We ran DFT-r2SCAN on interstitial O in amorphous InGaZnO4 (cooled at 3 K/ps) (remark: a learned potential made the glass; not checked against measurements; it may sooner change its charge at some sites; a lower hop is often missed) and found that its standard deviation over sites of the lowest single-hop barrier (charge -2, the spare oxide ion moves on) is 0.36 eV.

When the F_O defect in a-In-Ga-Zn-O with a cation ratio of In:Ga:Zn = 1:4:1 is calculated with DD-PBE0 (remark: a learned potential made the glass; not checked against measurements; a lower hop is often missed; one hop doesn't show how mobile it is), the σ over sites of the minimum single-hop migration barrier, F at q = +1 is 0.62 eV.

We ran DFT-HSE06 on oxygen vacancy in amorphous In–La–O (In:La = 5:1) (remark: a learned potential made the glass; not checked against measurements) and found that its std. dev. over sites of the lowest single-hop barrier for the vacancy to move, charge +2 is 0.24 eV.

When oxygen vacancy (V_O) in amorphous indium magnesium zinc oxide with In:Mg:Zn = 3:1:2 is calculated with DFT-r2SCAN (remark: a learned potential made the glass; not checked against measurements), the std. dev. over sites of the lowest single-hop barrier for the vacancy to move, charge +2 is 0.27 eV.

We ran DD-PBE0 on single hydrogen atom at an oxygen vacancy site in amorphous In-Sn-Zn oxide, cation ratio In:Sn:Zn = 1:1:1 (remark: a learned potential made the glass; not checked against measurements; in r2SCAN it would probably ionise first at some sites) and found that its SD over sites of the lowest one-hop barrier from H on a metal to a hydroxyl, charge state +1 is 0.35 eV and its standard deviation of the easiest single hop's barrier height over sites, for H hopping from metal to metal in charge state +1 is 0.49 eV.

We ran DD-PBE0 on oxygen vacancy in amorphous In–Hf–O (In:Hf = 5:1) (remark: a learned potential made the glass; not checked against measurements; only 8 of 24 sites gave a value; in r2SCAN it would probably ionise first at most sites; a larger cell would probably lower r2SCAN's barrier at most sites) and found that its std. dev. over sites of the lowest single-hop barrier for the vacancy to move, charge 0 is 0.40 eV.

When chlorine interstitial defect in a-Ga-Zn-O, Ga/Zn = 2/1 is calculated with HSE06 (relaxed in HSE06) (remark: a learned potential made the glass; not checked against measurements; a lower hop is often missed; one hop doesn't show how mobile it is), the σ over sites of the minimum single-hop migration barrier, Cl at q = -1 is 0.27 eV.

We ran HSE06 (relaxed in HSE06) on interstitial Cl in amorphous In-Zn oxide (In:Zn = 1:1) (remark: a learned potential made the glass; not checked against measurements; a lower hop is often missed; one hop doesn't show how mobile it is) and found that its σ over sites of the minimum single-hop migration barrier, Cl at q = -1 is 0.69 eV.